Co₂H₆HfTh in R3̄m | r²SCAN | DOS at the Fermi level: 0.067 per eV per atom
K₂S₆Y₂Zr in C2/m | r2SCAN+rVV10 | hole eff. mass (b direction): 0.56 m_0 | hole effective mass along a: 0.60 m_0 | effective mass of holes along c*: 14 m_0
ordered Ba₀.₅Ca₀.₅Zn₅ in Pmmm | r²SCAN | imaginary part of the interband dielectric function at 3 eV: 12 | imaginary part of the interband dielectric function at 5 eV: 4.2
LaSe₂ in P2₁/c | r2SCAN+rVV10 | elastic stiffness constant C44: 54.7 GPa | elastic stiffness constant C55: 32.6 GPa | elastic stiffness constant C66: 32.9 GPa | elastic stiffness constant C15: 0.4 GPa | elastic stiffness constant C25: 2.1 GPa | elastic stiffness constant C35: 3.5 GPa
BrTeTl₂ in Cmcm | HSE06 | theoretical band-gap energy: 0.0 eV
Rh₆ScSi₄ in P6̄m2 | r²SCAN | volume-specific absorption cross-section σ_abs/V of a small sphere in H₂O (400–700 nm): 14 μm²/μm³ | volume-specific absorption cross-section σ_abs/V of a small sphere in H₂O (700–1350 nm): 4.3 μm²/μm³
F₆InV in P3̄1c | r2SCAN+U shifted to the HSE06 gap | threshold energy for direct absorption of 1 per micrometer: 5.25 eV | theoretical absorption onset relative to the band gap: 1.55 eV | threshold energy for direct absorption of 10 per micrometer: 7.23 eV | direct contribution to the absorption coefficient at 589 nm: 0.00 per μm | photovoltaic efficiency limit of a 0.5 μm film from direct optical transitions: 0.1 %
NiZn3 in P63/mmc | r²SCAN | volume-specific absorption cross-section σ_abs/V of a small sphere in H₂O (400–700 nm): 16 μm²/μm³ | volume-specific absorption cross-section σ_abs/V of a small sphere in H₂O (700–1350 nm): 4.5 μm²/μm³
Ag₂In₆Sr in P4/mmm | r²SCAN | Ag 4d PDOS per atom integrated over occupied states: 9.8 | occupied Ag 4d band centre relative to EF: -5.13 eV | In 5s PDOS per atom integrated over occupied states: 1.3 | occupied In 5s band centre relative to EF: -4.88 eV | In 5p PDOS per atom integrated over occupied states: 1.9 | occupied In 5p band centre relative to EF: -3.37 eV
Ca₅Si₂Te₂ in Cmce | HSE06 | theoretical band-gap energy: 1.5 eV
AuIn₄Sr in Cmcm | r²SCAN | imaginary part of the interband dielectric function at 3 eV: 11 | imaginary part of the interband dielectric function at 5 eV: 3.0
Ag₂Cr₂O₆Pd in C2/m | r2SCAN+U | cell volume per atom: 13 Å³/atom